## gaseous TiCl4(thf), name: tetrachloro(tetrahydrofuran)titanium
B2GP-PLYP-D3(BJ)//ωB97X-D3(BJ) results
remark: not checked against measurements
ionization energy without geometry relaxation: 10.53 eV
adiabatic ionization energy: 9.43 eV
VEA: 1.84 eV
EA (adiabatic): 2.38 eV
anion VDE: 2.75 eV

## bare Si0.5Ge0.5(100), with buckled dimers (p(2×2)), O atom (in C5MoO5; bonded to C; one of 5 alike) of reacted Mo(CO)6 (split into C5MoO5 (on Ge and Si) and CO (on Si)), coverage 0.82 per nm²
r²SCAN ΔSCF on r²SCAN+rVV10 geometries results
remark: not checked against measurements; one random arrangement of the alloy; other products may be lower; less sure, as electrons probably drifted into a level that the hole pulls down
core-level O 1s binding-energy shift relative to O bonded to C in gaseous hexacarbonylmolybdenum: -1.88 eV
final-state (screening) part of the O 1s shift (relative to O bonded to C in gaseous hexacarbonylmolybdenum): -1.81 eV

## A-type La2O3, Co_La defect, charge +3, spin 5/2, about Cs symmetry, nucleus: La with 6 O at 2.33 to 2.63 Å, 3.56 Å from the atom with the most spin
DD-PBE0 on HSE06 geometries results
remark: a lower, rearranged state exists
Voronoi spin population of the atom: 0.002 electrons

## the aqueous cleavage of the Ge-Si bond of GeH2(SiH3)-SiH3 (a cluster model of SiGe) by HF2⁻, 4 further explicit waters, etchant at 1 mol/L, direct path with no adduct
ωB97M-V/C-PCM//B3LYP-D4 results
remark: this method missed its lab check
Gibbs free energy of the reactant complex relative to the separated reactants at 25 °C: 36.1 kJ/mol
ΔG‡ relative to separated reactants (Ge-F forming, Ge-Si breaking, H transfer, 25 °C): 157.9 kJ/mol
relative Gibbs energy of the post-reaction complex (25 °C, separated reactants as zero): 19.0 kJ/mol

## bare Ta(110), reaction GaMe3 → GaMe2* + Me* (dissociative adsorption), 1.23 nm² cell
rev-vdW-DF2//r²SCAN+rVV10 results
remark: not checked against measurements
reactant adsorption energy (negative if bound): -1.71 eV
reaction energy relative to the separated reactants: -2.67 eV

## HF-mediated W–O bond scission in the WO3 model cluster WO2(OH)-OWO2OH in water, 4 additional explicit water molecules, 1 M etchant, pathway in which the metal first binds the incoming group
LC-ωPBE-D3(BJ)/SMD//B3LYP-D4 results
remark: this method missed its lab check; includes the metal's uptake of water; the metal may hold too few waters; forms with a further bridge, which can be much lower, were left out
Gibbs free energy of the reactant complex relative to the separated reactants at 25 °C: -37.4 kJ/mol
relative Gibbs free energy of TS1 (W-F bond forming and 2 H transfers, 25 °C, separated reactants set to zero): -19.5 kJ/mol
ΔG of the intermediate vs. separated reactants (bond intact, new ligand other than H2O on the metal, 25 °C): -70.7 kJ/mol
ΔG(isolated reactants → transition state 2) for cleavage of the W–O bond at 25 °C: -15.5 kJ/mol
relative Gibbs energy of the post-reaction complex (25 °C, separated reactants as zero): -48.1 kJ/mol

## H3PO4-mediated Ta–O bond scission in the Ta2O5 model cluster TaO(OH)2-OTaO(OH)2 in water, 3 additional explicit water molecules, 1 M etchant, pathway in which the metal first binds the incoming group
r²SCAN-D4/SMD//B3LYP-D4 results
remark: this method missed its lab check; includes the metal's uptake of water; the metal may hold too few waters; forms with a further bridge, which can be much lower, were left out
G(first intermediate) − G(separated reactants) at 25 °C (intermediate with the bond intact and a new non-water group on the metal): -121.8 kJ/mol
ΔG(separated reactants → TS2) at 25 °C (H transfer): -95.8 kJ/mol

## a-InGaZnO4 obtained at a quenching rate of 270 K ps⁻¹, O atom (bonded to 1 Ga and 2 Zn; 3.00 Å from the defect) at an O vacancy with one H 2.1 Å away (charge -1; as H on metal; the missing O was bonded to 1 Ga and 3 Zn; the metals nearest to the vacant site are Ga at 1.7 Å, Zn at 1.8 Å, Zn at 2.0 Å, Zn at 2.6 Å and Zn at 2.7 Å)
LAK on r²SCAN geometries results
remark: such values missed their lab check; a learned potential made the glass; it may ionize in a larger cell; metals trap two of the electrons, and in HSE06 such forms are almost never as stable as charge +1; includes a lasting rearrangement of the glass
C_Q(¹⁷O): -4.06 MHz

## In/Gd co-doped rocksalt AlN with 12.5% In and 12.5% Gd on the cation sites, fully relaxed Al36In6Gd6N48 supercell, one special quasi-random structure
HSE06 on r²SCAN+rVV10 geometries results
remark: not checked against measurements; 4f levels left out
valence band offset relative to the wurtzite phase (anion-aligned): 0.59 eV
ΔEc relative to wurtzite (anion-aligned): 0.42 eV

## amorphous indium gallium oxide with an atomic In:Ga ratio of 1:2, In atom (bonded to 5 O at 2.05 to 2.29 Å), defect-free quenched configuration #8
r²SCAN with semicore states results
remark: such values missed their lab check, which had only other elements; a learned potential made the glass
¹¹⁵In quadrupolar coupling constant C_Q: -93 MHz

## (Li, Y) co-doped layered hexagonal ZnO with 16.7% Li and 16.7% Y on the cation sites, layers held flat, fully relaxed Zn32Li8Y8O48 supercell, one special quasi-random structure
r²SCAN+rVV10 results
effective coordination number (ECN) of Zn: 4.1
average first-shell bond length of Zn: 2.017 Å
effective coordination number (ECN) of Li: 3.8
average first-shell bond length of Li: 2.029 Å
effective coordination number (ECN) of Y: 4.8
average first-shell bond length of Y: 2.187 Å

## 4H-SiC, S_C–O_C center, 4H, q = 0, sites: C (4 Si at 1.89 Å) and C (4 Si at 1.88–1.90 Å)
r²SCAN results
Bader effective charge of an individual Si atom at a distance of 1.8 Å from the defect center: 1.91 e
Bader effective charge of an individual Si atom at a distance of 2.2 Å from the defect center: 2.73 e
Bader charge on a single Si atom at 2.6 Å from the defect centre, the lower of 2 distinct values there: 2.72 e
Si QTAIM charge (single atom, 2.6 Å from the defect centre, higher-valued of 2 site types there): 2.85 e
Bader effective charge of an individual C atom at a distance of 2.6 Å from the defect center: -2.74 e
Bader effective charge of an individual C atom at a distance of 2.7 Å from the defect center: -2.75 e

## SiO2 on (1-100)-oriented GaN, O atom (bonded to 2 Si at 1.59 to 1.65 Å with an angle of 129°; 3.9 Å from the defect's centre; 3.3 Å into the amorphous SiO2 from the interface) at an N vacancy (charge +3; 0.6 Å into the GaN from the interface) in a stack
r²SCAN ΔSCF on HSE06 geometries results
remark: atoms' shifts narrowly missed their lab check; one small model of the interface; includes a wider rearrangement of the stack; atoms move off their sites; not converged with the cell's size
ΔBE (O 1s, same atom, with defect minus without): 4.48 eV

## otherwise H-covered Ge(110), reaction Si2Cl6(g) → Si2Cl5* + Cl* (dissociative adsorption) at two bonded surface atoms (bare Ge and bare Ge), 1.36 nm² cell
HSE06-D3(BJ)//r²SCAN+rVV10 with a ωB97M-V cluster correction results
remark: not checked against measurements
reactant adsorption energy (negative if bound): -0.61 eV
reaction energy relative to the separated reactants: -1.67 eV

## sapphire (Al2O3), V_O–C_O center, total magnetic moment 1 μB for q = +3 and 0 μB for q = +2
r²SCAN results
remark: it has rearranged away from the named sites; one charge is never the lowest (negative U); this method missed its lab check
ε(3+/2+) − Ev: 1.42 eV
Ec − ε(3+/2+): 5.73 eV

## Cp2MoH2(ads) → CpMoH2(ads) + Cp(ads) on Mo(110) with 11.4 O/nm² preadsorbed, cell cross-section 1.75 nm^2
r²SCAN+rVV10//rev-vdW-DF2 results
remark: the same calculation in rev-vdW-DF2 missed its lab check on clean surfaces' barriers; an adsorbate's ring lies on the surface, and has nearly left its metal; the layer has a lower arrangement that the search missed; the barrier may be far too high, as the path may not begin at the reactant's lowest pose; the saddle has no imaginary mode on a rigid slab; the layer rearranges into a higher form than its reference, and a lower one may exist
transition-state energy relative to the adsorbed reactant: 0.83 eV

## reaction CHCHCCHCHCHO* + O* → CHCHCCHCHCO* + OH* on the Rh(100) surface
optB88-vdW//rev-vdW-DF2 results
remark: the same calculation in rev-vdW-DF2 missed its lab check
transition-state energy relative to the separately adsorbed reactants: 1.11 eV

## amorphous indium zinc oxide with an atomic In:Zn ratio of 5:1, In atom (neighbours O at 2.15, 2.21, 2.21, 2.25, 2.28 and 2.32 Å; nearest metal Zn at 3.23 Å; 6.36 Å from the defect) at an O vacancy holding one H (charge 0; as H on metal; the missing O was bonded to 4 In; nearest metals In at 1.8 Å, In at 2.4 Å, In at 2.7 Å, In at 2.7 Å and Zn at 3.4 Å)
HSE06 on r²SCAN geometries results
remark: a learned potential made the glass; it may ionize in a larger cell; this form is never the stable one in HSE06
Ns↑ − Ns↓ in the atom's PAW sphere: 0.002 electrons
p-orbital spin population in the atom's PAW sphere: 0.001 electrons
local d spin magnetization in the PAW sphere: 0.000 electrons

## wurtzite ZnO, Mg_Zn–Cu_Zn center, charge +1, spin 1, about C1 symmetry, nucleus: O with 1 Cu at 1.89 Å and 3 Zn at 2.03 to 2.04 Å, 1.89 Å from the atom with the most spin
HSE06 results
isotropic ¹⁷O HFCC: -26.1 MHz
anisotropic ¹⁷O hyperfine coupling constant b (A∥ = a + 2b): -20.5 MHz
nuclear quadrupole coupling constant of ¹⁷O: -5.29 MHz
η_EFG: 0.12
Voronoi spin population of the atom: 0.271 electrons
Ns↑ − Ns↓ in the atom's PAW sphere: 0.008 electrons

## the reaction Ir(C2H4)2(acac)(g) + 9/2 CH3OH(g) → Ir(s) + Hacac(g) + 9/2 HCHO(g) + 4 CH4(g), Hacac: acetylacetone (enol), acac: acetylacetonate
rev-vdW-DF2 results
remark: this method missed its lab check, putting depositions too far uphill
ΔEel for the reaction: 0.02 eV
ΔG at 200 °C with each gas at 1 bar: -3.25 eV
ΔG at 300 °C with each gas at 1 bar: -3.80 eV
ΔG at 400 °C with each gas at 1 bar: -4.35 eV

## gaseous GeMe(NMe2), name: (dimethylamido)(methyl)germanium
binary-encounter-Bethe (BEB) theory on G0W0 levels//ωB97X-D3(BJ) results
remark: not checked against measurements
electron kinetic energy at the ionisation cross-section peak (E_peak): 67 eV

## B1 MgO, Nb_Mg defect, charge 0, spin 3/2, about Oh symmetry, nucleus: Nb with 6 O at 2.21 Å, part of the defect and with the most spin
PBEsol on HSE06 geometries results
Voronoi spin population of the atom: 2.084 electrons

## HF2⁻-mediated Al–N bond scission in the AlN model cluster Al(OH)2(H2O)-NHAl(OH)2(H2O) in water, 3 additional explicit water molecules, 1 M etchant, pathway in which the metal first binds the incoming group
DLPNO-CCSD(T)/CBS//B3LYP-D4 plus ωB97M-V/SMD solvation results
remark: this method missed its lab check; includes the metal's uptake of water; the metal may hold too few waters; forms with a further bridge, which can be much lower, were left out
Gibbs free energy of the first transition state (Al-F bond formation) relative to the separated reactants at 25 °C: 26.0 kJ/mol
G(TS2) − ΣG(isolated reactants) for the Al–F bond-forming step at 25 °C: -17.8 kJ/mol

## aqueous conversion of [CeF4(H2O)3]⁻ (distorted capped trigonal prismatic, doublet) to [CeF4(H2O)2]⁻ (octahedral, doublet), stoichiometry completed with H₂O(l)
PBE0-D3(BJ)/SMD//B3LYP-D4 with no outer waters results
remark: not checked against measurements
standard Gibbs energy change at 25 °C: -13.3 kJ/mol

## low-cristobalite SiO2(101) (single-silanol coverage: 4.9 nm⁻²), band of the Si-O stretch of OH bonded to Si (mixed with the motion of the slab's own bonds; 2 modes per cell) at the reacting site after the step O-HfI3* + H2O → O-HfI2(OH)* + HI (earlier: HfI4 binds at O-H and loses I as HI), supercell cross-section 1.6 nm²
r²SCAN+rVV10 results
remark: not checked against measurements; the product may have lower forms
integrated IR absorption intensity per cell, polarised along the surface normal: 14 km/mol

## hydroxylated monoclinic ZrO2(-111), with 4.5 bridging OH per nm², ordered monolayer of the aminosilane C12H29NSi (O-H* + R-SiMe2(NMe2) → O-SiMe2R* + HNMe2, R = octyl), 2.25 molecules per nm², 1 per cell
rev-vdW-DF2 results
remark: this kind of calculation missed its lab check; such tilts were far too large; includes a rearrangement of the surface
tail-group tilt (from surface normal): 66 °

## bilayer of GaSe-type Ga2SeTe (Se-Ga-Ga-Te from the bottom) on SnSe2 in AbC BccB stacking, stacking order: bottom → top, anions: uppercase, in-plane lattices: strained to match
r²SCAN+rVV10 results
remark: not checked against measurements
absolute Γ-point VBM position (referenced to the vacuum above): -5.162 eV
contribution of layer 1 from the bottom to the valence band maximum: 0.00 %
contribution of layer 2 from the bottom to the valence band maximum: 100 %
EC(M) − E_vac,top: -4.923 eV
contribution of layer 1 from the bottom to the conduction band minimum: 97 %
contribution of layer 2 from the bottom to the conduction band minimum: 3 %

## cluster of 4 Fe atoms on Si(111) with each top Si atom bonded to one CH3
r²SCAN+rVV10 results
remark: this method missed its lab check; reactions weren't searched for, so a lower one may exist
ΔE (surface-bond-breaking vs lowest-energy intact configuration): 1.94 eV

## zinc-blende InP, Cu_In defect, μi = μi(pure element) for every species
rev-vdW-DF2 with HSE06 band edges results
remark: not checked against measurements
ΔHf (EF = E_VBM + Eg/2): 1.37 eV
stable charge state q at midgap EF: -1 e

## β-Si3N4(0001) with 6.0 NH2 and 6.0 NH per nm², etch step (*N)2(*NH)Si(CH3) + HF(g) + H2O(g) → (*N)2SiF(CH3)···*NH2 + H2O(g) (HF adding across the Si-N back bond (to *NH), with H2O as the proton's relay), 1.50 nm² cell
rev-vdW-DF2//r²SCAN+rVV10 results
remark: r2SCAN+rVV10 missed its lab check on barriers
barrier height relative to the separated reactants: 0.01 eV
reverse energy barrier ΔE‡ relative to an intermediate: 0.33 eV

## in-plane migration of the substitutional W plus Ni-site vacancy pair along the Σ3 (112)[1-10] symmetric tilt boundary of NiAl with the CsCl structure
PBEsol results
remark: not checked against measurements; a lower path may exist
migration energy barrier in the [1-10] direction: 2.69 eV

## gaseous Sb(tBu)Cl2, name: (tert-butyl)dichloroantimony
binary-encounter-Bethe (BEB) theory on Hartree-Fock orbitals with an ωB97M-V threshold results
remark: this method missed its lab check
maximum total electron-impact ionization cross section: 20.5 Å²